{"compound": "pristine Rh(111)", "system": "Ge atom (bonded to 3 Rh of the surface) of reacted GeCl4 (split into Ge (on Rh) and 4 × Cl (on Rh)), adsorbate coverage of 1.01 per nm²", "method": "RPBE ΔSCF on r2SCAN+rVV10 geometries", "remark": "its lab check passed, but had no case like this; a 3p hole stands in for the 3d one; other products may be lower", "Ge 3d5/2 core-level binding energy (CLBE, Fermi-level reference, aligned to one measured peak) [eV]": 28.63}
{"compound": "GaN(0001), with H on three in four of the top Ga atoms", "system": "surface Ga atom (bonded to 3 N; 0.5 Å below the surface's top heavy atom; one of 3 alike)", "method": "r2SCAN on r2SCAN+rVV10 geometries", "remark": "the slab has an unscreened polarization field", "Q_Bader of Ga (ground state) [e]": 1.54, "Q_Bader of Ga (final state, incl. core-hole charge) [e]": 1.81}
{"compound": "amorphous InGaZnO4 with 6.9 OH per nm²", "system": "C atom (in C3H8AlO2; bonded to H, O and 2 C) of the adsorbed product of the step O-AlMe(OiPr)* + H2O → O-Al(OH)(OiPr)* + CH4 (earlier: AlMe2(OiPr) monomer binds at O-H and loses Me as CH4), coverage 0.86 per nm²", "method": "PBEsol ΔSCF on r2SCAN+rVV10 geometries", "remark": "its lab check passed, but had no case like this; one small patch, and a learned potential made the glass; the surface is metastable, as it has a lower form; the product may have lower forms", "C 1s core ionization energy (relative to the vacuum level of the surface with no adsorbate, calibrated using one experimental peak) [eV]": 291.40}
{"compound": "single W atom on freestanding h-BN monolayer with a 21.8° tilt grain boundary of pentagon-heptagon (5-7) pairs containing N-N bonds", "method": "rev-vdW-DF2 on r2SCAN+rVV10 geometries", "remark": "not checked against measurements; the highest hop lies on one face, not in the crossing; assumes that the spin changes freely", "Eb for penetration through the sheet, from the most stable site [eV]": 3.48}
{"compound": "polar o-ZrO2 co-doped on the cation sublattice with In (3.12%) and Nb (3.12%)", "system": "at zero stress, one Zr30InNbO64 SQS realization, spatially uniform switching, roles of polar and spacer layers exchanged", "method": "r2SCAN+rVV10", "remark": "this method missed its lab check; another path to the same state is lower; real films switch at far lower fields", "forward-switching intrinsic Ec, from the steepest gradient of the energy–polarization path [MV/cm]": 15.0, "intrinsic Ec from the steepest slope of the path (backward) [MV/cm]": 14.8}
{"compound": "neutral Ni atom interacting with a neutral Kr atom in vacuum", "system": "best candidate found for the electronic ground state", "method": "scalar-relativistic r2SCAN", "E_HOMO at R = 0.6 Å [eV]": -2.83, "E_HOMO at R = 0.7 Å [eV]": -2.58, "E_HOMO at R = 0.8 Å [eV]": -4.23, "E_HOMO at R = 0.9 Å [eV]": -5.57, "E_HOMO at R = 1 Å [eV]": -6.50, "E_HOMO at R = 1.1 Å [eV]": -6.50}
{"compound": "step Ir(CH2CHCH2)* + H* ⟶ CH3CHCH2* + Ir* on the Ir(111) slab", "method": "r2SCAN+rVV10//rev-vdW-DF2", "remark": "this method puts whole depositions too far uphill", "energy of reaction with all species adsorbed separately [eV]": 1.06}
{"compound": "gas-phase SiFBrI fragmenting into SiFI and atomic bromine", "method": "PBE0-D3(BJ)//ωB97X-D3(BJ)", "remark": "not checked against measurements", "bond dissociation energy at 0 K [eV]": 2.34}
{"compound": "oxidative attack of H2O2 on the In–Sb bond of the In(OH)2(H2O)–SbH2 cluster model of InSb in water", "system": "with 3 extra water molecules treated explicitly, 1 mol L⁻¹ etchant, oxidation via a multistep mechanism", "method": "PBE0-D3(BJ)/SMD//B3LYP-D4", "remark": "this method missed its lab check; the metal has fewer neighbors than in many solids, so may react far more easily than its film; the metal may hold too few waters; ωB97M-V's barriers on metals are below measured ones", "ΔG‡ at 25 °C (maximum rise in G from the reactants or any prior minimum) [kJ/mol]": 103.1, "decadic logarithm of the Eyring–Polanyi rate per bond in s⁻¹ at 25 °C with etchant at 1 mol dm⁻³": -5.3}
{"compound": "α-TeO2", "space_group": "P41212", "system": "S on O's site", "method": "r2SCAN with HSE06 band edges", "remark": "a further charge may be stable", "maximum stable charge state [e]": 4, "q_min (lowest stable charge state) [e]": -2}
{"compound": "amorphous Al2O3 with 7.2 OH/nm²", "system": "(tert-butyl)phosphine adsorbed, 1.11 nm² supercell", "method": "ωB97M-V//r2SCAN+rVV10", "remark": "not checked against measurements; one patch of a glass that a learned potential made; the slab has a lower form", "E_ads of the molecule (negative = bound) [eV]": -0.95}
{"compound": "corundum-type Ga2O3", "system": "bromine incorporated on the oxygen sublattice", "method": "r2SCAN with HSE06 band edges + a hydrogenic model with r2SCAN's band mass", "remark": "the host's gap may be too narrow; this method missed its lab check", "(+/0) donor level above the valence band [eV]": 4.62, "(+/0) donor level below the conduction band [eV]": 0.02}
{"compound": "gaseous B(CF3)Cl2", "system": "name: dichloro(trifluoromethyl)borane", "method": "ωB97M-V//ωB97X-D3(BJ)", "Cl 3p contribution to the orbital from which the electron is removed in vertical ionisation [%]": 59, "F 2p contribution to the orbital from which the electron is removed in vertical ionisation [%]": 20, "C 2p contribution to the orbital from which the electron is removed in vertical ionisation [%]": 10, "C 2s contribution to the orbital from which the electron is removed in vertical ionisation [%]": 4, "rms radius of the hole orbital for vertical ionization [Å]": 2.0}
{"compound": "gas-phase reaction Al(dmap)I2 → Al(CH3NCH2CH(CH3)O)I2 + CH3", "system": "dmap: 1-dimethylamino-2-propoxide", "method": "ωB97M(2)//PBE0-D3(BJ)", "remark": "not checked against measurements", "298 K enthalpy of reaction [kJ/mol]": 337.3}
{"compound": "pristine Cu(111)", "system": "surface Cu atom (bonded to 9 Cu, and to Si of the adsorbate; level with the adsorbate-free surface's top heavy atom; one of 2 alike) beside intact adsorbed SiH3, adsorbate coverage of 1.14 per nm²", "method": "r2SCAN ΔSCF on r2SCAN+rVV10 geometries", "remark": "its lab check passed, but had no case like this", "Cu 2p3/2 core-level binding energy (CLBE, Fermi-level reference, aligned to one measured peak) [eV]": 932.84, "ΔEB(Cu 2p3/2) relative to the substrate line [eV]": 0.03, "initial-state Cu 2p3/2 chemical shift referenced to the substrate signal [eV]": 0.03, "final-state term of ΔEB(Cu 2p3/2) relative to the substrate peak [eV]": 0.00}
{"compound": "the bcc Ta(110) / fcc Cu(111) junction", "system": "the lowest in energy of 3 small samples, listed from the bottom up, matched at 10:14 surface cells, strained by up to 1.6%, each crystal's close-packed rows turned from the last one's by 9°, with about 50% of the atoms exchanged at random between the two interfacial planes", "method": "DFT-r2SCAN", "remark": "the mixing is imposed, and needn't be stable", "minimum Ta–Cu separation between the underlying Ta and the overlying Cu [Å]": 2.43}
{"compound": "amorphous HfO2 with 6.7 OH/nm²", "system": "reaction O-H* + Ru(cymene)(chd) → O-Ru(cymene)(chd·H)* (Ru(cymene)(chd) = (1,3-cyclohexadiene)(p-cymene)ruthenium), 1.19 nm² slab cell, gas phase at 10 Pa", "method": "transition-state theory on optB88-vdW//r2SCAN+rVV10", "remark": "r2SCAN+rVV10 missed its lab check on sticking probabilities; a lower path may exist; one patch of a glass that a learned potential made", "Arrhenius activation energy at 250 °C, relative to the adsorbed state [eV]": 1.03, "log10 of the rate constant from the adsorbed state in s⁻¹ at 250 °C": 2.1, "base-10 logarithm of the reverse rate coefficient in s⁻¹ at 250 °C": 7.6, "log10(forward TOF / s⁻¹) at 250 °C, without the back reaction": 1.7}
{"compound": "O solute at the Σ5(210)[001] STGB in bcc W", "system": "one segregated atom for every 0.90 nm² of boundary", "method": "RPBE", "remark": "the same calculation in r2SCAN missed its lab check", "E_seg at the most stable segregation site, relative to an interstitial site in bulk W (negative if bound) [eV]": -3.11}
{"compound": "monolayer NbOI2 in the NbOI2-type structure", "system": "under -4% biaxial strain, relaxed from a polar initial structure", "method": "r2SCAN+rVV10", "remark": "not checked against measurements; it has no polar well", "calculated band gap [eV]": 0.77}
{"compound": "t-Hf0.5Zr0.5O2:Ga (P42/nmc) with 12.5% Ga on the cation sublattice and 3.12% charge-compensating V_O on the O sublattice", "system": "in-plane lattice fixed to the polar phase's (001) plane at 0% biaxial strain, most stable orientation of this phase, one Hf14Zr14Ga4O62 special quasirandom structure", "method": "DFT (LDA)", "remark": "the same calculation in r2SCAN+rVV10 missed its lab check; the tetragonal cell is distorted, and is tetragonal only on average", "εr^S (static, mean)": 34.2, "static permittivity normal to the film at fixed strain, with its fourfold axis in the film's plane": 30.5, "smallest eigenvalue of the static εr tensor at zero strain change": 21.1, "intermediate principal value of the clamped static dielectric tensor": 28.4, "highest principal static k value at fixed strain": 53.2}
{"compound": "amorphous SiO2 with 4.1 OH per nm²", "system": "band of the antisymmetric Si-Cl stretch of Cl bonded to Si (one mode per cell) at the reacting site before the step O-SiHCl2* + H2O → O-SiHCl(OH)* + HCl (earlier: SiHCl3 binds at O-H and loses Cl as HCl), 1.5 nm² cell", "method": "DFT-PBEsol", "remark": "such values missed their lab check in r2SCAN+rVV10; one small patch, and a learned potential made the glass; less sure, as it couples to atoms that were held", "harmonic normal-mode frequency [1/cm]": 569}
{"compound": "reaction H2* → 2 H* on Si-terminated CoSi2(111) precovered with 16.1 Si per nm²", "system": "surface cell area 1.12 nm²", "method": "rev-vdW-DF2", "remark": "this method missed its lab check on clean surfaces' barriers; the clean surface was searched harder than the layer; the clean surface's value is doubtful; it binds differently on the clean surface", "TS energy shift, covered minus clean surface, gas-referenced [eV]": 0.20}
{"compound": "zinc blende BP", "space_group": "F-43m", "system": "carbon incorporated on the boron sublattice, q = +1, defect density 1×10²⁰ cm⁻³, without phonon-carrier scattering", "method": "HSE06 (partly with r2SCAN force constants) + T-matrix and Boltzmann transport", "remark": "the same calculation in r2SCAN missed its lab check on dopants that give free carriers", "average phonon-defect relaxation rate 1/τ at 1.5 THz, mass mismatch only [ns⁻¹]": 5e-05, "average phonon-defect relaxation rate 1/τ at 2 THz, mass mismatch only [ns⁻¹]": 0.00016, "average phonon-defect relaxation rate 1/τ at 3 THz, mass mismatch only [ns⁻¹]": 0.00086, "average phonon-defect relaxation rate 1/τ at 4 THz, mass mismatch only [ns⁻¹]": 0.0029, "average phonon-defect relaxation rate 1/τ at 6 THz, mass mismatch only [ns⁻¹]": 0.022, "average phonon-defect relaxation rate 1/τ at 8 THz, mass mismatch only [ns⁻¹]": 0.096}
{"compound": "Al3Ni2", "space_group": "P-3m1", "system": "(01-11)-oriented surface, outer planes as cut: Al/Al/Ni/Al at depths of 0.0/1.1/1.4/1.9 Å, axes: 4.0 × 4.0 × 4.9 Å", "method": "RPBE//rev-vdW-DF2", "remark": "not checked against measurements", "surface energy (at mid-range chemical potentials) [J/m2]": 1.78}
{"compound": "single Al atom on free-standing graphene with a six-atom vacancy (one ring removed) whose 6 edge atoms are each terminated by one F", "method": "r2SCAN+rVV10", "remark": "not checked against measurements; a trap on the path costs more to leave", "energy barrier for passing through the monolayer from the landing site [eV]": 0.37}
{"compound": "amorphous In-Ga-Zn oxide (In:Ga:Zn = 2:1:1)", "system": "Ga atom (bonded to 5 O at 1.90 to 2.02 Å), defect-free, quenched sample 4", "method": "LAK on r2SCAN geometries", "remark": "such values missed their lab check; a learned potential made the glass", "⁷¹Ga NMR quadrupolar coupling parameter C_Q [MHz]": 11.7}
{"compound": "wurtzite ZnO with uncompensated vacancies on 4.17% of the O sites", "system": "stress-free, Zn48O46 cell", "method": "r2SCAN+rVV10", "remark": "this method missed its lab check", "high-frequency dielectric constant perpendicular to the c axis": 4.48, "electronic dielectric constant along [0001]": 4.56}
{"compound": "aqueous cleavage of the Si-O bond of Si(C2H5)(OH)2-OSiH3 (a cluster model of a low-k film or a silane's monolayer) by HF with H3O⁺", "system": "associative mechanism, 3 additional explicit waters, preformed etchant complex at 1 mol/L", "method": "ωB97M-V/C-PCM//B3LYP-D4", "remark": "this method missed its lab check; the change with temperature is unreliable", "log10 of the per-bond transition state theory rate in s⁻¹ at 80 °C with 1 M preformed etchant complex": 1.9}
{"compound": "neutral Fe atom interacting with a neutral In atom in vacuum", "system": "lowest-energy state found, ratio of the interatomic potential to the unscreened nuclear repulsion", "method": "scalar-relativistic r2SCAN", "remark": "not checked against measurements", "screening function Φ(R = 0.3 Å)": 0.133, "screening function Φ(R = 0.35 Å)": 0.104, "screening function Φ(R = 0.4 Å)": 0.0831, "screening function Φ(R = 0.45 Å)": 0.0674, "screening function Φ(R = 0.5 Å)": 0.0548, "screening function Φ(R = 0.6 Å)": 0.0349}
{"compound": "the reaction TaCp(CO)4* → TaCp(CO)3* + CO* on Al-terminated Al3Ta(110) precovered with 17.2 Al per nm²", "system": "1.86 nm² cell", "method": "RPBE//rev-vdW-DF2", "TS energy vs. gas-phase reactant [eV]": 1.79, "TS energy shift, covered minus clean surface, gas-referenced [eV]": 0.42}
{"compound": "4H-SiC (P63mc) with Ge on 1.56% of the C sites (7.6×10²⁰ cm⁻³)", "system": "periodic array of neutral dopants, site beside 4 Si (quasi-cubic), at the undoped r2SCAN lattice, site symmetry 3m, no spin-orbit coupling", "method": "DFT-r2SCAN", "remark": "not checked against measurements; another form is close in energy, and other methods may prefer it; the valence band edge is ill-defined", "doping-induced shift of the lowest sublevel of the split valence band edge [eV]": -0.174, "spectral weight of the lowest VBM-derived level [%]": 62, "valence band edge shift due to doping (second split component from the bottom) [eV]": 0.422, "spectral weight (SW) of the second lowest of the levels split from the top of the valence band [%]": 35}
{"compound": "gaseous CrOCl2", "system": "name: dichlorooxochromium", "method": "ωB97X-D3(BJ)", "Cr partial atomic charge (Hirshfeld) [e]": 0.68, "O partial atomic charge (Hirshfeld) [e]": -0.25, "Hirshfeld charge on each Cl atom [e]": -0.22, "spin population (Hirshfeld) of the chromium atom": 2.13, "spin population (Hirshfeld) of the oxygen atom": -0.24, "Hirshfeld spin population on each Cl atom": 0.06}